Simulation summary

r²SCAN+rVV10 gives Pca2₁ ZrO<sub>2</sub> with Gd on 12.5% and Nb on 12.5% of the cation sites (zero pressure, one Zr<sub>24</sub>Gd<sub>4</sub>Nb<sub>4</sub>O<sub>64</sub> SQS) a mean atomic charge of Gd from Bader analysis of 2.21 e, a mean atomic charge of Zr from Bader analysis of 2.69 e, a mean atomic charge of Nb from Bader analysis of 2.87 e and a mean atomic charge of O from Bader analysis of -1.32 e.

harmonic transition-state theory on r²SCAN+rVV10//rev-vdW-DF2 predicts that the reaction Ru(chd)(CO)3* + O* → Ru(CO)3* + cyclo[CH(O)CH2CH2CHCHCH]* on Ru(0001) precovered with 5.0 O per nm² (1.59 nm² cell, chd: 1,3-cyclohexadiene) (remark: the same calculation in rev-vdW-DF2 missed its lab check on clean surfaces' barriers; the layer rearranges into a higher form than its reference, and a lower one may exist; only an estimate, as no saddle converged; may be too fast, as any rise to the separated fragments isn't counted) has a log10 of the forward reaction rate per site in s⁻¹ at unit coverages and 200 °C of -17.7, a log10 of the forward reaction rate per site in s⁻¹ at unit coverages and 300 °C of -12.2 and a log10 of the forward reaction rate per site in s⁻¹ at unit coverages and 400 °C of -8.3.

TASK gives L12 Pd<sub>3</sub>Sc [Pm-3m] (remark: not checked against measurements) a total Fermi surface area, summed over both spins of 22.9 Å⁻², an average Fermi velocity of 6.84 ×10⁵ m/s and an electronic density of states at the Fermi energy, N(E<sub>F</sub>) of 0.481 states/(eV atom).

DLPNO-CCSD(T)/CBS//B3LYP-D4 plus ωB97M-V/SMD solvation predicts that the solution-phase reaction HF + SiH<sub>2</sub>(OH)(SnH<sub>3</sub>) → SiH<sub>2</sub>F(OH) + SnH<sub>4</sub> (solvent: water) (undissociated species, c = 1 mol/L, pure H2O as implicit solvent only) (remark: checked against only a few measurements; the continuum hydrates HF too weakly) has a G(products) − G(reactants) at 25 °C of -126.3 kJ mol⁻¹.

r²SCAN-D4//ωB97X-D3(BJ) gives the gas-phase dissociation AlF3(OMe2) → AlF2(OMe2) + F (remark: not checked against measurements) a BDE at 0 K of 6.98 eV.

r²SCAN-D4//ωB97X-D3(BJ) predicts that the gas-phase ion-pair formation e⁻ + SnCl2(thf) → SnCl(thf)⁺ + Cl⁻ + e⁻ (thf: tetrahydrofuran) (remark: not checked against measurements) has a thermochemical reaction threshold ΔE(0 K) of 6.51 eV.

HISS predicts that O interstitial near the amorphous Al<sub>2</sub>O<sub>3</sub>/amorphous InGa<sub>3</sub>Zn<sub>2</sub>O<sub>8</sub> interface (0.9 Å into the amorphous InGa3Zn2O8 from interface 2, bonded to 1 Al + 1 Ga + 1 O at charge +2, bonded to 1 Ga + 1 In + 1 Zn at charge -2) (remark: one site in one model; a metastable level in HSE06; the glass itself may hold the carrier; includes a wider rearrangement of the stack; the defect moves or rebonds away from this site; not converged with the cell's size; its depth differs with its charge; the same calculation in HSE06 missed its lab check) has a thermodynamic transition level ε(0/-1) relative to the valence band maximum of amorphous InGa<sub>3</sub>Zn<sub>2</sub>O<sub>8</sub> of 2.94 eV.

DLPNO-CCSD(T)/CBS//B3LYP-D4 plus ωB97M-V/SMD solvation with no outer waters predicts that the reaction of [Hg(H<sub>2</sub>O)<sub>6</sub>]²⁺ with C<sub>3</sub>H<sub>3</sub>N<sub>2</sub>⁻ in water to give [Hg(C<sub>3</sub>H<sub>4</sub>N<sub>2</sub>)(OH)(H<sub>2</sub>O)]⁺ and 4 H<sub>2</sub>O (ligand, in any protonation state: imidazole) (remark: the same calculation in ωB97M-V/SMD missed its lab check; the method's mean absolute error on like measurements is 9.5 log units) has a log stability constant (log₁₀ K) at 25 °C of 36.0.

r2SCAN predicts that an In atom (neighbours O at 2.07, 2.08, 2.14 and 2.15 Å; nearest metal In at 3.00 Å; 2.8 Å from the defect) at an O vacancy holding one H (charge 0; as H on metal; the missing O was bonded to 3 In and 1 Zn; nearest metals Zn at 1.9 Å, In at 2.2 Å, In at 2.8 Å, In at 3.4 Å and Zn at 3.8 Å) in amorphous In-Ga-Zn-O (In:Ga:Zn = 1:1:2) (remark: a learned potential made the glass; this form is never the stable one in HSE06) has a N<sub>s</sub>↑ − N<sub>s</sub>↓ in the atom's PAW sphere of 0.009 electrons, a p-orbital spin population in the atom's PAW sphere of 0.021 electrons and a d-orbital spin population in the atom's PAW sphere of 0.009 electrons.

harmonic transition-state theory on r²SCAN+rVV10//rev-vdW-DF2 predicts that the surface reaction CH<sub>3</sub>C(C)CH<sub>3</sub>_ads → CH<sub>3</sub>C(C)CH<sub>2</sub>_ads + H_ads on single-crystal Ir(111) (remark: the same calculation in rev-vdW-DF2 missed its lab check on barriers) has a log10(k<sub>f</sub>/s⁻¹) at 200 °C of 6.2, a log10(k<sub>f</sub>/s⁻¹) at 300 °C of 7.3, a log10(k<sub>f</sub>/s⁻¹) at 400 °C of 8.1 and a log10 of the site-normalized backward rate constant in s⁻¹ at unit coverages, 300 °C of 6.2.

PBE0-D3(BJ)//ωB97X-D3(BJ) gives the fragmentation of an isolated TaCl<sub>5</sub>(CO) molecule into TaCl<sub>5</sub>⁻ and CO upon electron attachment (remark: not checked against measurements) a thermochemical reaction threshold ΔE(0 K) of -2.04 eV.

ωB97M-V//r²SCAN+rVV10 gives the reaction Hf(HCOO)* + HCOOH(g) → Hf(HCOO)2* + H* (on O) at a top Hf atom (originally bonded to 6 O) on bare monoclinic HfO2(-111) (1.31 nm² cell) (remark: not checked against measurements; a state may be metastable) a ligand-uptake reaction energy of -2.14 eV.

HSE06 ΔSCF on r²SCAN+rVV10 geometries gives SnO<sub>2</sub>(110) (rutile, fluorinated, 4.7 terminal F nm⁻² + 4.7 bridging F nm⁻²) (remark: its lab check passed, but had no case like this; its calibration, in a metal, may not carry over) a Sn 3d5/2 core-level binding energy of an interior atom about 7 Å below the surface (relative to vacuum, calibrated against one experimental peak) of 494.92 eV.

r²SCAN-D4//ωB97X-D3(BJ) gives the gas-phase reaction e + CF<sub>2</sub>Br<sub>2</sub> → CF<sub>2</sub>Br + Br⁺ + 2e a thermochemical reaction threshold ΔE(0 K) of 14.45 eV.

ωB97M-V//ωB97X-D3(BJ) predicts that loss of N<sub>2</sub>⁺ from gaseous Ru(CO)<sub>2</sub>(N<sub>2</sub>)⁺ to leave neutral Ru(CO)<sub>2</sub> (remark: not checked against measurements; unsure, as CCSD(T) disagrees) has a ΔE of dissociation at 0 K of 9.71 eV.

ωB97M-V//PBE0-D3(BJ) predicts that the gas-phase reaction SiH3(hmds) → SiH2 + SiMe3(NHSiMe3) (hmds: bis(trimethylsilyl)amido) (remark: not checked against measurements) has a reaction enthalpy at 298 K of 276.2 kJ mol⁻¹, a free energy change ΔG for the reaction at 298 K, 1 bar of 225 kJ mol⁻¹, a free energy change ΔG for the reaction at 500 K, 1 bar of 190 kJ mol⁻¹ and a free energy change ΔG for the reaction at 700 K, 1 bar of 156 kJ mol⁻¹.